First-principles data

amorphous In-Ga oxide (In:Ga = 3:1), O atom (bonded to 3 In and 1 Ga; 3.79 Å from the defect) at interstitial H (charge -1; as a hydroxyl; nearest metals Ga at 2.3 Å, Ga at 2.4 Å, In at 2.8 Å, In at 3.0 Å and In at 3.1 Å) by r²SCAN (remark: not checked against measurements; a learned potential made the glass; it may ionize in a larger cell; metals trap two of the electrons, and in HSE06 such forms are almost never as stable as charge +1; without the cell's charged background, about 0.2 eV higher per unit of positive charge; with the core hole its sign may differ) → ΔE<sub>B</sub>(O 1s, initial state) with respect to the pristine-film O average 0.12 eV, defect-induced initial-state shift in the O 1s binding energy of the same atom -0.02 eV
orthorhombic titanium disilicide (Fddd, no. 70), vacancy-mediated migration of Y, occupying the Ti lattice site, associated with a missing Ti atom, lattice constants in the order c > b > a by PBEsol on r2SCAN geometries (remark: not checked against measurements) → solute–vacancy binding enthalpy at 0 K (positive when the pair is bound) 0.19 eV